{"formula": "In2SnS4", "sg": "No. 63", "xc": "r2SCAN", "ρ [g/cc]": 5.075, "avg. NN distance rNN [Å]": 2.614, "lattice parameter a [Å]": 3.888, "cell parameter along the b axis [Å]": 12.64, "cell parameter along the c axis [Å]": 12.69, "mean distance d_avg of the 6 nearest atoms from the In site [Å]": 2.656, "experiment": "In11Sn5.5S22 (alloy): density 4.99 g/cm³ (single crystal, monoclinic, a = 1563.6 pm cell, X-ray)"}
{"formula": "CaRuC", "sg": "P4/nmm", "xc": "r2SCAN", "ρ [g/cc]": 4.442, "avg. NN distance rNN [Å]": 2.396, "lattice parameter a [Å]": 3.759, "cell parameter along the c axis [Å]": 8.104, "mean distance d_avg of the 4 nearest atoms from the Ru site [Å]": 2.069}
{"formula": "LaPtSbO6", "sg": "No. 163", "xc": "HSE06", "ρ [g/cc]": 7.352, "avg. NN distance rNN [Å]": 2.045, "lattice parameter a [Å]": 5.261, "cell parameter along the c axis [Å]": 10.40}
{"formula": "La2SbSe", "sg": "No. 227", "case": "under biaxial strain of +2.4% in the (001) plane", "xc": "r2SCAN", "ρ [g/cc]": 5.996, "avg. NN distance rNN [Å]": 3.123, "minimum first-shell coordination distance d_min of Se [Å]": 3.099, "longest Se bond length in the first coordination shell [Å]": 3.214, "strain component in the direction normal to (001) [%]": -0.624}
{"formula": "Ag9Zn2", "sg": "No. 12", "xc": "r2SCAN", "ρ [g/cc]": 9.954, "avg. NN distance rNN [Å]": 2.841, "lattice parameter a [Å]": 14.66, "cell parameter along the b axis [Å]": 4.052, "cell parameter along the c axis [Å]": 6.407, "β (conventional cell) [deg]": 105.1}
{"formula": "PdAg2Zn2", "sg": "No. 166", "xc": "r2SCAN", "ρ [g/cc]": 9.817, "avg. NN distance rNN [Å]": 2.649, "lattice parameter a [Å]": 4.341, "cell parameter along the c axis [Å]": 14.09, "mean distance d_avg of the 14 nearest atoms from the Ag site [Å]": 2.907}
{"formula": "Mg4Au3Pb", "sg": "No. 166", "xc": "r2SCAN", "ρ [g/cc]": 9.693, "avg. NN distance rNN [Å]": 2.794, "lattice parameter a [Å]": 4.717, "cell parameter along the c axis [Å]": 23.88, "mean distance d_avg of the 14 nearest atoms from the Pb site [Å]": 3.190}
{"formula": "HgBe3S3Te", "sg": "No. 156", "xc": "r2SCAN", "ρ [g/cc]": 4.898, "avg. NN distance rNN [Å]": 2.209, "lattice parameter a [Å]": 3.744, "cell parameter along the c axis [Å]": 12.61, "mean distance d_avg of the 4 nearest atoms from the Be site [Å]": 2.267}